Compound	Space group	System	Method	Remark	Result
Zr10Al6N	P-31m	no spin	DFT (r2SCAN)	-	ΔH_f -0.61 eV per atom
NaNd4Se5	I4/m	-	DFT (r2SCAN)	4f moments left out	net magnetic moment μ 0.00 μB per atom